Crystal & Symmetry & Functional & Result \\
\hline
AgCe3SiS7 & P63, No. 173 & r2SCAN meta-GGA & field gradient Vzz (Ag) 16.0 ×10²¹ V/m²; field gradient's asymmetry (Ag) 0.00; field gradient Vzz (Si) -0.90 ×10²¹ V/m²; field gradient's asymmetry (Si) 0.00 \\
InIrNiHf & F-43m, No. 216 & r2SCAN meta-GGA & sizes of spin moments (with spin-orbit coupling, Ni) 0.58 μB \\
NaYbCO3F2 & Pnma, No. 62 & r2SCAN shifted to the HSE06 gap & refractive index at long wavelengths 1.56; electronic permittivity 2.43; refractive index at 589 nm 1.57; birefringence at long wavelengths 0.194; birefringence at 589 nm 0.218; Abbe number 44 \\
Ti2TaNbC4 & P2/m & r2SCAN meta-GGA & plasma frequency 5.99 eV; rms Fermi velocity 7.05 ×10⁵ m/s; resistivity times mean free path 10.0 ×10⁻¹⁶ Ω m²; lowest plasma frequency 5.90 eV; highest plasma frequency 6.10 eV; resistivity times mean free path along best axis 9.71 ×10⁻¹⁶ Ω m² \\
SnSc2Y & Cmcm, No. 63 & r2SCAN meta-GGA & volume 26.3 Å³ per atom \\
MnLi4Br6F & F-43m, No. 216 & HSE06 hybrid DFT & computed gap of one spin 4.61 eV \\
C10H4O2S2 & P21/c, No. 14 & r2SCAN meta-GGA & r2SCAN gap without the coupling 1.82 eV \\
Ti2ScRbO6 & C2/c, No. 15 & r2SCAN + spin-orbit coupling & valence spin splitting 0.00 meV; valence spin splitting coefficient α 0.00 eV Å; conduction spin splitting 0.00 meV; conduction spin splitting coefficient α 0.00 eV Å \\
Sn2Mg3Ba & C2/m, No. 12 & r2SCAN meta-GGA & mean Bader basin volume (Ba) 31.2 Å³; mean Bader basin volume (Mg) 10.3 Å³; mean Bader basin volume (Sn) 55.5 Å³ \\
SnFe3 & I4/mmm, No. 139 & r2SCAN meta-GGA & sizes of spin moments (with spin-orbit coupling, Fe) 2.77 μB; net spin moment (with spin-orbit coupling) 7.89 μB per formula unit \\
Al5Cu2Ce & Immm, No. 71 & r2SCAN meta-GGA & nearest neighbours (Cu–Al) 2.37 Å; nearest neighbours (Ce–Cu) 3.19 Å \\
Na3TcCl7 & Cm & r2SCAN+rVV10 & mean Bader basin volume (Na) 9.7 Å³; mean Bader basin volume (Tc) 12.4 Å³; mean Bader basin volume (Cl) 32.8 Å³ \\